Calculated properties

AlAs3Ga4Sb2 (#44), biaxially strained by +1.5% in the (100) plane by vdW-DF-cx => theoretical VBM–CBM gap 0.00 eV
AlC4Cs2InO12 (#2), same cell size and shape as Cs2AlGaC4O12 by HSE06 => theoretical VBM–CBM gap 5.89 eV